At the LDA level, zinc-blende aluminum antimonide (-4.5% equibiaxial strain in (001), other strain components zero) shows a minimum optical phonon frequency ω_min at the Γ point (imaginary modes negative) of 347.1 cm^-1, a mean electronic dielectric constant ε_∞ of 11.23 and a directionally averaged long-wavelength refractive index of 3.351. In the lab, unstrained AlSb (F-43m) shows a refractive index of 3.1 (at 10000 nm, 300 K, transmission and reflectance). In the lab, unstrained AlSb (zincblende, F-43m) shows an electronic permittivity of 10.24 (from refractive index).
At the MACE-MPA-0 (machine-learned potential) level, FeRuAl2O6 in #146 shows a minimum optical phonon frequency ω_min at the Γ point (imaginary modes negative) of 155.3 cm^-1.
At the PET-OMat-S (machine-learned potential) level, VNb2Hf2N5 in #139 shows a minimum optical phonon frequency ω_min at the Γ point (imaginary modes negative) of -113.5 cm^-1.
At the MACE-MPA-0 (machine-learned potential) level, AlCuCoRu in #216 shows a minimum optical phonon frequency ω_min at the Γ point (imaginary modes negative) of 153.3 cm^-1.
At the GFN1-xTB (tight binding) level, Ga2PAs in #156 (same cell size and shape as In2PAs) shows a minimum optical phonon frequency ω_min at the Γ point (imaginary modes negative) of 66.08 cm^-1.
According to PET-MAD-S 1.6 (machine-learned potential), MoNbTaSi6 in #3 has a minimum optical phonon frequency ω_min at the Γ point (imaginary modes negative) of 154.8 cm^-1.
According to SevenNet-l3i5 (machine-learned potential), α′-InAg3 ((110)-plane biaxial strain: +0.5%) has a minimum optical phonon frequency ω_min at the Γ point (imaginary modes negative) of 68.90 cm^-1.
At the PBE level, MgZnO2 in R-3m shows a minimum optical phonon frequency ω_min at the Γ point (imaginary modes negative) of 149.6 cm^-1.
At the PBE level, ZrHfPb2O6 in #225 shows a minimum optical phonon frequency ω_min at the Γ point (imaginary modes negative) of -167.1 cm^-1.
According to PET-MAD-S 1.6+D3(BJ) (machine-learned potential), CuNa2CsSe2 in #99 has a minimum optical phonon frequency ω_min at the Γ point (imaginary modes negative) of -52.74 cm^-1.
At the PBEsol level, GaAl3N4 in P3m1 (-1.5% biaxial strain in the (0001) plane, other dimensions held) shows a minimum optical phonon frequency ω_min at the Γ point (imaginary modes negative) of 127.3 cm^-1 and a mean electronic dielectric constant ε_∞ of 4.772.
According to rev-vdW-DF2, 1T-germanium diselenide (same cell size and shape as SnSe2) has a minimum optical phonon frequency ω_min at the Γ point (imaginary modes negative) of 101.2 cm^-1.
At the PET-OMat-S (machine-learned potential) level, TlCr3B4 in #47 shows a minimum optical phonon frequency ω_min at the Γ point (imaginary modes negative) of 28.14 cm^-1.
At the PBE+D3(BJ) level, ZrHfS4 in #164 ((0001)-plane biaxial strain: +1.5%) shows a minimum optical phonon frequency ω_min at the Γ point (imaginary modes negative) of 28.72 cm^-1, a mean electronic dielectric constant ε_∞ of 9.146 and a directionally averaged long-wavelength refractive index of 3.024.
According to PBE, an isolated sheet of Sb3GaSe4Te2 (strained +1.5% along both in-plane axes) has a minimum optical phonon frequency ω_min at the Γ point (imaginary modes negative) of 23.25 cm^-1.
According to PBE+D3(BJ), Ga3InSeS3 in #156 ((0001)-plane biaxial strain: +1.6%) has a minimum optical phonon frequency ω_min at the Γ point (imaginary modes negative) of 18.71 cm^-1.